Simulation summary

Crystal, Functional, Remark, Result
P63/mmc Ta2AlC(0001) on P31c Ge3N4(10-10), r2SCAN+rVV10, this method failed a lab check: work of separation, W_sep 3.61 J m-2
Fm-3m BaTe(100) on Pnma SrGd2O4(001), r2SCAN+rVV10, -, W_sep 0.707 J m-2; minimum distance across the interface d_min 2.66 Å; interface dipole potential step ΔV -0.249 eV